Simulation summary

DFT (PBEsol) gives Mo$_{3}$GaC$_{2}$ (space group P6$_{3}$/mmc) an electronic DOS in a window of about ±0.4 eV centered on the Fermi energy of 0.672 states/eV per atom.

HSE06 hybrid DFT gives RhPd4Zn5 (space group P4/mmm) (+3% uniaxial strain along [001]) an electronic DOS in a window of about ±0.2 eV centered on the Fermi energy of 0.216 states/eV per atom.

DFT-LDA predicts that VCrFe (space group P4/nmm) has a total magnetic moment per atom of 0.38 Bohr magnetons per atom.

r2SCAN meta-GGA gives TiMnV$_{4}$Mo$_{2}$ (space group Pmmn) (-1.6% biaxial strain in the (001) plane) a largest Ti–ligand distance in the first coordination shell of 3.102 Å and an ε$_{⊥}$ (normal to the (001) plane) of 1.788 %.

LDA+SOC gives MnFe$_{2}$MgN (space group P4/mmm) (-1% biaxial strain in the (001) plane) a computed band gap of 0.00 eV.

SevenNet-0 (machine-learned potential) predicts that SnB$_{2}$O$_{3}$F$_{2}$ (space group P31m) (remark: without LO-TO splitting) has a highest optical phonon frequency at Γ of 974 cm⁻¹.

DFT (PBEsol) predicts that 4H-zinc selenide (space group P6$_{3}$mc) (started as P63mc (form 2)) has an E$_{form}$ of -0.67 eV/atom. Experimentally, ZnSe (cubic, F-43m) has a formation enthalpy of -168 kJ/mol.

mTASK predicts that ordered Mg$_{0.75}$Cd$_{0.25}$O (space group Cmmm) (remark: doubtful) has a hole effective mass (harmonic mean over directions) of 1.030 mₑ.

HSE06 hybrid DFT gives Zn$_{2}$RhAl$_{3}$ (space group R-3m) (at 10 GPa) an electronic DOS in a window of about ±0.2 eV centered on the Fermi energy of 0.215 states/eV per atom, a Hill-averaged shear modulus G$_{H}$ of 69.16 GPa, a modulus of elasticity (Hill average) of 179.4 GPa, an elastic tensor component C$_{11}$ of 217.6 GPa, an elastic tensor component C$_{12}$ of 77.70 GPa and an elastic tensor component C$_{13}$ of 115.5 GPa.

RPA@r2SCAN gives Zr2Mo2C3 (space group R-3m) an E$_{form}$ of -0.29 eV/atom.

DFT (PBEsol) gives SrAg$_{3}$Ga$_{2}$ (space group P6/mmm) (remark: without LO-TO splitting) a highest optical phonon frequency at Γ of 191 cm⁻¹.

rVV10 predicts that C$_{10}$H$_{8}$ClN$_{3}$ (space group P-1) has an E$_{form}$ of -0.09 eV/atom.

SG4 gives SnHg2STe2 (space group P3m1) a computed band gap of 0.00 eV.

DFT (PBEsol) predicts that BaGd$_{2}$Se$_{3}$ (space group C2/m) has an average volume per atom of 26.9 Å³/atom.

HSE06 hybrid DFT predicts that beta-cristobalite silica (space group I-42d) (+2.25% shear strain between [100] and [001]) has an average electron effective mass of 0.56 mₑ. When SiO2 (amorphous) is measured, the electron mass is 0.5 m_e (film, tunnelling effective mass, thermally grown thin oxide, Fowler-Nordheim tunnelling).

DFT (PBEsol) predicts that AuCu2Te6 (space group No. 162) has an E$_{form}$ of -0.05 eV/atom.